1. (11-20) ordered Cd$_{0.5}$Zn$_{0.5}$Te surface (P3m1, no. 156), 6.7 Å thin film: PBE+D3 electron affinity 3.5 eV
2. lithium zinc nitride (LiZnN) (F-43m, no. 216), (110) surface, 8.6 Å thin film: PBE+D3(BJ) electron affinity 3.2 eV
3. ScSbSTe$_2$ (R3m, no. 160), isolated sheet, 1-layer-thick film: PBE+D3(BJ) (remark: doubtful) electron affinity 3.3 eV
4. (101) NaInTe$_2$ surface (I4/mcm, no. 140), 5.4 Å thin film: DFT-PBEsol electron affinity 3.1 eV
5. zinc sulphide (ZnS) (R3m, no. 160), (11-20) surface, 7.7 Å thin film: PBEsol+D3(BJ) electron affinity 3.2 eV; vs expt.: ZnS (phase not stated): electron affinity 3.9 eV (300 K)
6. magnesium metastannate (MgSnO$_3$), slab model of the (0001) surface, around 10 angstroms thick, outermost magnesium swapped out for calcium: HSEsol electron affinity 1.0 eV
7. ordered Zr$_{0.25}$Ti$_{0.75}$NCl (Cmm2, no. 35), isolated sheet, 1-layer-thick film: DFT (LDA) (remark: doubtful) electron affinity 6.0 eV
8. (100) ordered Ge$_{0.4}$Si$_{0.6}$ surface (C2/m, no. 12), hydrogen-terminated film, 9.8 Å thick: RPBE electron affinity 3.4 eV